Simulation summary

B-doped orthorhombic Pbcn HfO2 with 6.25% of cation sites doped and charge-compensating O vacancies on 1.56% of O sites, unstressed, disorder represented by a single Hf30B2O63 quasirandom cell; PBEsol (remark: not checked against measurements); computed energy band gap (counting any defect levels) 4.2 eV
Cd-doped, O-deficient tetragonal HfO2 (P42/nmc) with Cd on 9.38% of cation sites and compensating vacancies on 4.69% of O sites, unstressed, disorder represented by a single Hf29Cd3O61 quasirandom cell; r²SCAN+rVV10 (remark: not checked against measurements; the tetragonal cell is distorted, and is tetragonal only on average); computed energy band gap (counting any defect levels) 4.0 eV